At the MS-PBEl level, monoclinic Ag2 Au1 F6 Na3 (C2/m, No. 12) (+1.6% biaxial strain in the (001) plane, other dimensions held) shows a computed smallest valence-to-conduction band gap at the same k-point of 2.315 eV.
According to PBEsol, orthorhombic Au10 Ta1 V1 (Imm2, No. 44) (remark: not the ground state) has a formation enthalpy of 0.0 eV per atom.
At the SevenNet-0 (machine-learned potential) level, trigonal Au2 Cu1 In1 Pd1 (P3m1, No. 156) shows a formation enthalpy of -0.1 eV per atom.
At the r2SCAN level, tetragonal Cu6 Ta1 V1 Zn4 (I4/mmm, No. 139) shows a lattice parameter a of 3.755 Å, a cell parameter along the c axis of 21.82 Å, a mass per unit volume of 9.438 g/cm3, an average nearest-neighbor distance of 2.586 Å, a d_min(Ta–first shell) of 2.655 Å and a distance from Ta to its farthest first-shell neighbor of 2.696 Å.
According to GW (G0W0 from HSE06), cubic Ag1 Ca1 Co1 H6 (F-43m, No. 216) has a computed smallest valence-to-conduction band gap at the same k-point of 4.057 eV.
At the r2SCAN level, monoclinic Si6 Ti1 V1 Zr1 (Cm, No. 8) shows a volume of 14 Å3/atom.
At the r2SCAN level, monoclinic Pb3 S1 Te4 Zn2 (Cm, No. 8) shows a volume of 35 Å3/atom.
According to MACE-MPA-0 (machine-learned potential), cubic Mn8 N1 (Fm-3m, No. 225) has a volume of 11 Å3/atom.
According to PBEsol, hexagonal Al5 Ru1 (P-62m, No. 189) has a volume of 15 Å3/atom.
At the HSE06 level, monoclinic Ga3 In3 P4 Sb2 (Cm, No. 8) (+1.6% biaxial strain in the (001) plane) shows a computed band gap Eg of 0.7 eV.
According to HSE06, monoclinic Br4 Cs2 In1 Na1 (P2/m, No. 10) has a mass per unit volume of 3.713 g/cm3, an average nearest-neighbor distance of 3.303 Å, a lattice parameter a of 8.411 Å, a length of lattice vector b of 4.841 Å, a cell parameter along the c axis of 8.404 Å and a β (conventional cell) of 109.0 deg.
According to TM, tetragonal BaSb2O6 (barium antimonate) (P4/mmm, No. 123) has a formation enthalpy of -1.9 eV per atom.